1. PbMgSe2 [C2/m], (100) facet, film 16.2 angstroms in thickness: DFT-HSE06 theoretical electronic band gap 1.46 eV
2. Ti4Fe [I4/m]: DFT-PBEsol V/N 14.8 Å³/atom
3. Zr2Hf2C3 [P-1], (001) facet, film 11.2 angstroms in thickness: r2SCAN+SOC vacuum work function 3.11 eV
4. Fe2Ca2Ge2N [C2/m]: r2SCAN+rVV10 (remark: doubtful: it includes the strain energy of another functional's geometry) formation energy per atom -0.52 eV per atom
5. ZnCo4Sc [F-43m], neutral zinc vacancy, 24 atoms/cell: DFT-PBEsol electronic DOS in a window of about ±0.4 eV centered on the Fermi energy 1.203 states/eV per atom, near-EF spin polarization -53.62 %, total spin moment per cell 17.8 Bohr magnetons, largest atomic spin magnetic moment 1.304 Bohr magnetons
6. Hf2As [P31m], antimony atom occupying an arsenic lattice site (site 1 of 2), 1 out of 9: DFT-r2SCAN electronic DOS in a window of about ±0.4 eV centered on the Fermi energy 0.662 states/eV per atom
7. Sc2La2Ge2N [I4/mmm], (100) facet, film 8.7 angstroms in thickness: DFT-HSE06 electronic DOS in a window of about ±0.2 eV centered on the Fermi energy 0.480 states/eV per atom
8. Al5GaN6 [P3m1], neutral nitrogen vacancy (site 2 of 6), 48 atoms/cell: HSEsol (remark: doubtful) total spin moment per cell 0.500 Bohr magnetons, largest atomic spin magnetic moment 0.039 Bohr magnetons
9. Ba2MgAg3Zn4 [P-4m2], neutral Ag interstitial, 30-atom cell, from the pure elements: DFT-r2SCAN defect formation energy 0.49 eV
10. VTaC2 [P4mm], neutral V-on-Ta antisite (site 2 of 3), 48-atom cell: r2SCAN+rVV10+SOC electronic DOS in a window of about ±0.4 eV centered on the Fermi energy 0.440 states/eV per atom
11. YSc5InN7 [Cm], neutral N vacancy (site 7 of 7), 28-atom cell: DFT-r2SCAN average outward breathing displacement of the defect's nearest neighbours 0.092 angstrom, greatest distance moved by any host atom 0.117 angstrom
12. ZrRb2Cl2I4 [C2/m]: DFT-r2SCAN (remark: doubtful) conduction-band effective mass 1.62 m₀